Calculated properties

Task: estimate the PBE0-D3(BJ) result for the gas-phase reaction Mg(thd)2 + HF → MgF(thd) + Hthd (thd: 2,2,6,6-tetramethyl-3,5-heptanedionato) (remark: not checked against measurements).
Answer: reaction enthalpy at 298 K 70.4 kJ/mol and reaction entropy at 298 K and 1 bar 62 J/(mol K)

Q: What does CCSD(T)//PBE0-D3(BJ) give for the gas-phase reaction Si(NMe2)4 + H2O → Si(NMe2)3(OH) + HNMe2 (remark: not checked against measurements)?
A: The reaction enthalpy at 298 K is -40.0 kJ/mol.